Simulation summary

* bare W(110), MoCl5 adsorbed on a full inhibitor layer of aniline (bound by aniline → C6H6N* + ½ H2; 2.7 per nm²), less one molecule per cell,, 1.48 nm² cell: r2SCAN+rVV10 closest approach of the molecule's Cl to any surface W atom 2.46 Å, closest approach of the molecule's Mo to any surface W atom 2.74 Å, Mo height of the precursor above the pristine layer's top heavy atom 0.0 Å, net Bader charge of the adsorbed molecule -1.80 e